Calculated properties

Crystal & Symmetry & Case & Method & E$_{form}$ [eV] \\
\hline
Sc$_8$As$_3$Te$_4$S & R$\bar{3}$m, rhombohedral & neutral arsenic-on-scandium antisite (next to 2 As, 1 S and 3 Te), 32-atom cell, chemical potentials of the pure elements & DFT-r2SCAN & 3.34 \\
BaZnGa & P63/mmc & neutral Zn vacancy, 24-atom cell, from the pure elements & DFT-PBEsol & 0.82 \\